Relaxed structures from a DFT study of WO2I adsorbed on W(110)

They can include metastable forms and reference structures, such as a clean host or a free molecule. Learned potentials proposed many of the starting structures, and made any amorphous part.

A slab (IO2W65), relaxed in rev-vdW-DF2 with the first 32 atoms held:
68
Lattice="10.9878 0 0 -3.6626 10.3594 0 0 0 22.5" pbc="T T F"
W 0 0 6
W 2.747 0 6
W 5.494 0 6
W 8.241 0 6
W -0.916 2.59 6
W 1.831 2.59 6
W 4.578 2.59 6
W 7.325 2.59 6
W -1.831 5.18 6
W 0.916 5.18 6
W 3.663 5.18 6
W 6.41 5.18 6
W -2.747 7.769 6
W 0 7.769 6
W 2.747 7.769 6
W 5.494 7.769 6
W 0.916 1.295 8.243
W 3.663 1.295 8.243
W 6.41 1.295 8.243
W 9.156 1.295 8.243
W 0 3.885 8.243
W 2.747 3.885 8.243
W 5.494 3.885 8.243
W 8.241 3.885 8.243
W -0.916 6.475 8.243
W 1.831 6.475 8.243
W 4.578 6.475 8.243
W 7.325 6.475 8.243
W -1.831 9.064 8.243
W 0.916 9.064 8.243
W 3.663 9.064 8.243
W 6.41 9.064 8.243
W 7.309 2.556 10.446
W 0.018 7.798 10.444
W 2.741 0.01 10.482
W 10.984 0.003 10.485
W -0.909 2.599 10.481
W 1.808 2.607 10.508
W 4.577 2.589 10.49
W -1.831 5.183 10.487
W 0.916 5.184 10.493
W 3.665 5.176 10.481
W 6.412 5.177 10.489
W -2.748 7.771 10.496
W 2.755 7.753 10.475
W 5.513 7.752 10.511
W 1.837 10.354 10.503
W 4.581 10.352 10.494
W 9.197 1.275 12.645
W 5.481 3.895 12.644
W 8.219 3.864 12.606
W -0.885 6.506 12.622
W 1.849 6.47 12.638
W -1.839 9.081 12.644
W 0.901 9.055 12.622
W 0.91 1.282 12.662
W 3.66 1.29 12.655
W 6.362 1.339 12.668
W 2.756 3.888 12.659
W 4.577 6.47 12.66
W 3.668 9.031 12.677
W 6.449 9.044 12.666
W 0.04 3.862 12.958
W 7.29 6.492 12.978
W -1.827 5.172 14.591
O -0.286 4.071 14.883
O 7.613 6.268 14.896
I 7.735 0.384 14.955
